Calculated properties

crystal  space group  functional  remark  result
ordered Si<sub>0.5</sub>Ge<sub>0.5</sub>O<sub>2</sub>  C222<sub>1</sub>, no. 20  r2SCAN  -  hole effective mass m<sub>h</sub>* harmonically averaged over directions 2.580 m₀; ΔE<sub>mix</sub> vs. P41212 SiO<sub>2</sub> and P41212 GeO<sub>2</sub> 11.68 meV atom⁻¹
AlIn3P2Sb2  Cm  mBJ  -  hole effective mass m<sub>h</sub>* harmonically averaged over directions 0.169 m₀
AlBPN  Pmc2<sub>1</sub>, no. 26  SCAN  -  hole effective mass m<sub>h</sub>* harmonically averaged over directions 0.380 m₀
C2 Ga1 V1  P6$_3$mc, no. 186  WC  -  hole effective mass m<sub>h</sub>* harmonically averaged over directions 0.778 m₀
SnTlCsCl<sub>6</sub>  F-43m, no. 216  LDA  doubtful  hole effective mass m<sub>h</sub>* harmonically averaged over directions 1.706 m₀
BiSbSe<sub>2</sub>S  R3m, no. 160  LDA  -  hole effective mass m<sub>h</sub>* harmonically averaged over directions 0.644 m₀
ordered In<sub>0.25</sub>Ga<sub>0.75</sub>Se  P2<sub>1</sub>/m, no. 11  r2SCAN+D4  -  hole effective mass m<sub>h</sub>* harmonically averaged over directions 0.303 m₀
ZrHfSr<sub>2</sub>O<sub>6</sub>  I4/m, no. 87  r2SCAN  -  hole effective mass m<sub>h</sub>* harmonically averaged over directions 2.314 m₀